formula, space group, case, method, remark, result
gaseous Rh(MeCp)(cod), -, "name: (1,5-cyclooctadiene)(methylcyclopentadienyl)rhodium", binary-encounter-Bethe (BEB) theory on Hartree-Fock orbitals with an ωB97M-V threshold, not checked against measurements; Hartree-Fock's electronic state may differ from DFT's, total electron-impact ionization cross section at 50 eV 35.9 Å²; total electron-impact ionization cross section at 70 eV 38.1 Å²; total electron-impact ionization cross section at 100 eV 37.2 Å²; total electron-impact ionization cross section at 200 eV 29.7 Å²; total electron-impact ionization cross section at 500 eV 17.5 Å²; total electron-impact ionization cross section at 1000 eV 10.6 Å²
the gas-phase dissociative electron attachment e⁻ + ZrMeF → ZrF⁻ + CH3, -, -, B2GP-PLYP-D3(BJ)//ωB97X-D3(BJ), not checked against measurements; a ground state's spin is unsure; spin-contaminated, minimum energy thermochemically required for the reaction at 0 K 2.21 eV
the gas-phase reaction FeCpI(CO)2 → FeI(CO)2 + Cp, -, -, ωB97M(2)//PBE0-D3(BJ), not checked against measurements; far from the other functionals; a ground state's spin is unsure, bond dissociation enthalpy at 298 K 501.9 kJ mol⁻¹
the gas-phase dissociative electron attachment e⁻ + MoO2Cl(OtBu) → MoO2Cl + OtBu⁻, -, -, B2GP-PLYP-D3(BJ)//ωB97X-D3(BJ), not checked against measurements, minimum energy thermochemically required for the reaction at 0 K 2.79 eV
the aqueous cleavage of the Ge-Si bond of GeF3-SiH3 (a cluster model of SiGe) by HF, -, "3 further explicit waters, etchant at 1 mol/L, associative path", ωB97M-V/SMD//B3LYP-D4, this method missed its lab check, "electronic energy change on forming the reactant complex from the isolated reactants -34.5 kJ mol⁻¹; electronic energy of TS1 (Ge–F bond formation and H transfer) relative to the separated reactants -32.5 kJ mol⁻¹; electronic energy change on forming the intermediate adduct from the isolated reactants -50.7 kJ mol⁻¹; electronic energy of the second transition state relative to the separated reactants (Ge-O forms, Ge-Si breaks and H transfer) 123.9 kJ/mol; electronic energy of the product complex relative to the isolated reactants -83.4 kJ mol⁻¹"
wet-etch step in which OH⁻(aq) breaks the Ge-Ge bond of GeH(GeH3)(SiH3)-GeH3 (cluster model of SiGe), -, "with 3 extra water molecules treated explicitly, 1 mol L⁻¹ etchant, direct pathway involving no adduct", r2SCAN-D4/SMD//B3LYP-D4, this method missed its lab check, "Gibbs free energy of the reactant complex relative to the separated reactants at 25 °C 26.8 kJ mol⁻¹; first-step activation free energy measured from the separated reactants (Ge–O formation with Ge–Ge scission and H transfer, 25 °C) 88.4 kJ mol⁻¹; relative Gibbs energy ΔG of the intermediate (bond cleaved, incoming group bound to the central atom, 25 °C, separated reactants as zero) 89.1 kJ mol⁻¹; Gibbs free energy of the second transition state (H transfer) relative to the separated reactants at 25 °C 99.9 kJ mol⁻¹; Gibbs free energy change from the separated reactants to the product complex at 25 °C 44.1 kJ mol⁻¹"
the reaction CNH* → NH* + C* on Al/Rh-terminated RhAl(110), -, -, optB88-vdW//rev-vdW-DF2, the same calculation in rev-vdW-DF2 missed its lab check, barrier height from the adsorbed reactant to the transition state 1.92 eV
amorphous InGaZnO_x (In/Ga/Zn molar ratio 4/2/3), -, "Zn atom (bonded to 4 O; 3.58 Å from the defect) at an O vacancy (charge 0; the missing O was bonded to 2 In and 2 Zn; nearest metals In at 2.1 Å, Zn at 2.1 Å, Zn at 2.6 Å, In at 3.2 Å and In at 3.5 Å)", r2SCAN, not checked against measurements; a learned potential made the glass; it may ionize in a larger cell; includes a lasting rearrangement of the glass; with the core hole its sign may differ, initial-state Zn 1s core-level shift (CLS) from the mean Zn binding energy in the defect-free film 0.34 eV; initial-state ΔBE(Zn 1s) vs. the same atom without the defect 0.51 eV
Mo(CH3C(CH2)(CH3)N)* on Mo(110), -, -, rev-vdW-DF2, -, molybdenum–nitrogen bond length in the adsorbate 2.13 Å; carbon–nitrogen bond length in the adsorbate 1.50 Å
AlH2Cl on the mixed aluminum/cobalt-terminated CoAl (110) surface, -, -, detailed balance with unit sticking on RPBE//rev-vdW-DF2, the same calculation in rev-vdW-DF2 missed its lab check on binding energies, log10(kd/s⁻¹) for desorption at 200 °C -14.8; log10(kd/s⁻¹) for desorption at 300 °C -9.5; log10(kd/s⁻¹) for desorption at 400 °C -5.8
"tetragonal HfO2 in P42/nmc with La at 6.25% of the cation sites, compensating O vacancies at 1.56% and non-compensating O vacancies at 1.56% of the O sites", -, "unstressed, disorder represented by a single Hf30La2O62 quasirandom cell", r2SCAN+rVV10, "not checked against measurements; the tetragonal cell is distorted, and is tetragonal only on average", mean electronic dielectric constant 4.87
clean Si(100) surface in the p(2×2) buckled-dimer reconstruction, -, "etch step (*Si)2(*SiF)SiF → (*Si)2SiF2 + *Si (F moving from its neighbour; once the site has reacted with 1 F2), 1.18 nm² supercell", r2SCAN+rVV10, this method missed its lab check on barriers, activation barrier 1.93 eV; reverse barrier 0.38 eV
the aqueous cleavage of the Si-H bond of Si(SiH3)(SnH3)(OH)-H (a cluster model of SiGeSn) by water, -, "3 further explicit waters, in pure water, direct path with no adduct", PBE0-D3(BJ)/SMD//B3LYP-D4, this method missed its lab check; the change with temperature is unreliable, "log₁₀(k_TST/s⁻¹) per bond (pure H₂O, 80 °C) -3.5; log₁₀(k_TST/s⁻¹) per bond (pure H₂O, 160 °C) -2.1"
amorphous InGaZnO_x (In/Ga/Zn molar ratio 2/3/1), -, "O vacancy (charge +1; the missing O was bonded to 1 In, 1 Ga and 2 Zn; nearest metals Zn at 1.9 Å, Zn at 1.9 Å, Ga at 2.0 Å, In at 2.4 Å and In at 3.3 Å)", LAK on r2SCAN geometries, not checked against measurements; a learned potential made the glass; the structure isn't a minimum in HSE06; this form is never the stable one in HSE06, "standard deviation of the complete electron paramagnetic resonance line shape from hyperfine coupling to indium, gallium and hydrogen nuclei 9.0 mT; rms EPR linewidth ΔB_rms (whole pattern, In, Ga and H hyperfine structure, top-contributing nucleus left out) 7.3 mT; unpaired-spin participation ratio relative to the cell size (about 170 atoms) 0.050"
gas-phase dissociative ionization e⁻ + TaCl4(OSiMe3) → TaCl3(OSiMe3) + Cl⁺ + 2 e⁻, -, -, r2SCAN-D4//ωB97X-D3(BJ), not checked against measurements, minimum energy thermochemically required for the reaction at 0 K 17.13 eV
4H-SiC, -, "Cl_C, 4H host, h site of the C sublattice, 0 charge state, spin-1/2, near-Cs symmetry", PBEsol on HSE06 geometries, -, N↑ − N↓ summed over all C atoms 0.33 electrons; N↑ − N↓ summed over all Cl atoms 0.02 electrons; N↑ − N↓ summed over all Si atoms 0.65 electrons
(0001)-oriented α-Al2O3 with a hydroxylated surface (15.3 bridging OH sites/nm²), -, "gain peak (mostly the symmetric Si-H stretch of SiH3 bonded to O) in the infrared difference spectrum (after less before, reacting groups only, field normal to the surface, 20 cm-1 line width) of the step O-H* + SiH3(NSi2H6) → O-SiH3* + disilazane, 1.4 nm² surface cell", r2SCAN+rVV10, not checked against measurements; the product may have lower forms, "per-cell gain in infrared absorption intensity, given as that of one equally tall line 33 km/mol"
a parallel bilayer of PtSe2 on ZrS2 in AbC BcA stacking, -, "sites lettered from the bottom, anions in capitals, strained to a common lattice", HSE06 on r2SCAN+rVV10 geometries, not checked against measurements, valence band maximum at the Γ point with respect to the top-surface vacuum level -6.079 eV; VBM weight on layer 1 from the bottom 0.00 %; VBM weight on layer 2 from the bottom 100 %; CBM at M vs. vacuum (top surface) -5.060 eV; proportion of the conduction-band-edge state localised in layer 1 from the bottom 99 %; proportion of the conduction-band-edge state localised in layer 2 from the bottom 1 %
the gas-phase dissociation SOBr⁺ → SO + Br⁺, -, -, ωB97M-V//ωB97X-D3(BJ), not checked against measurements, energy of dissociation at 0 K 4.07 eV
gas-phase dissociation Si(CH2SiMe3)F3⁻ → Si(CH2SiMe3)F2⁻ + F, -, -, ωB97M-V//ωB97X-D3(BJ), not checked against measurements; the ion is at best metastable; a dipole-bound anion wouldn't show in this basis, energy of dissociation at 0 K 4.37 eV
Si_db (back-bonded to two Si and one Ge) in the vicinity of the interface of a nitrided SiO2 film on Si0.75Ge0.25(110) pseudomorphic to Si, -, "d_int = 1.0 Å (in Si0.75Ge0.25, from interface #2)", HSE06, one site in one model; this method failed its lab check on Si and SiC, "vertical charge transition level above the Si0.75Ge0.25 VBM (charge 0 → -1) 1.01 eV; reorganization energy in the final charge state, q = 0 → -1 0.37 eV; vertical charge transition level above the Si0.75Ge0.25 VBM (charge -1 → 0) 0.24 eV; reorganization energy in the final charge state, q = -1 → 0 0.41 eV; ΔQ = (Σ mi ΔR_i²)^½ between charge states 0 and -1 3.0 amu^½ Å"
alpha-Ga2O3, R-3c, "C_O, q = +4, C relaxed off-site to a vacancy–interstitial-like geometry, no electron–phonon scattering, defect density 1e20 cm⁻³, T = 300 K, relaxation time approximation", HSE06 (partly with r2SCAN force constants) + T-matrix and Boltzmann transport, the same calculation in r2SCAN missed its lab check on dopants that give free carriers; the defect's scattering is probably a little low, upper cutoff frequency for 50% of the cumulative phonon thermal conductivity 2.2 THz; MFP at the 50% point of the phonon thermal conductivity accumulation function 36 nm
CuAu-I ordered GaInAs2, P-4m2, "Cu_Ga, alloy with ordered site occupancies, energetically preferred defect structure taken separately for each charge", HSE06, not checked against measurements, "(-1/-2) charge transition level above the VBM at -1.5% hydrostatic volume change 0.476 eV; (-1/-2) charge transition level above the VBM at +1.5% hydrostatic volume change 0.459 eV; CTL (-1/-2) referenced to the valence band edge, -2% in-plane biaxial strain on (001) 0.294 eV; transition level above the valence band top at -1% strain under uniaxial stress along [100] of the tetragonal cell, -1/-2 0.389 eV; transition level above the valence band top at +1% strain under uniaxial stress along [100] of the tetragonal cell, -1/-2 0.468 eV"
GeSi3, P-4m2, "Au_Si, ordered alloy, Wyckoff 2g, site coordination 2 Si + 2 Ge, d_avg = 2.38 Å", r2SCAN with HSE06 band edges, this method missed its lab check on levels, zero-phonon line for electron capture in charge state +1 0.64 eV; lattice relaxation energy for electron capture by the +1 charge state 0.07 eV; emission FWHM at room temperature for electron capture in charge state +1 0.15 eV